Calculated properties

When an H atom (neighbours In at 1.86 Å (which has 5 O), In at 1.87 Å (5 O); nearest O at 2.40 and 2.54 Å) at interstitial H (charge -1; as H on metal; nearest metals In at 1.9 Å, In at 1.9 Å, In at 2.7 Å, In at 2.7 Å and In at 3.4 Å) in In2O3 in the amorphous phase is calculated with HSE06 on r²SCAN geometries (remark: such values missed their lab check, which had only other elements; a learned potential made the glass; usually not the lowest form at this charge; includes a lasting rearrangement of the glass), the ²H NMR quadrupolar coupling parameter C_Q is 0.074 MHz and the EFG asymmetry parameter η is 0.09. We ran ωB97M-V/SMD//B3LYP-D4 with 12 explicit outer waters on the acid dissociation C4H14N3⁺ ⇌ C4H13N3 + H⁺ in water (ligand, in any protonation state: diethylenetriamine) (remark: the method's mean absolute error on like measurements is 1.1 log units) and found that its acid dissociation constant (pKa) at 25 °C is 9.3 and its standard molar Gibbs energy of reaction at 25 °C is 53.3 kJ/mol.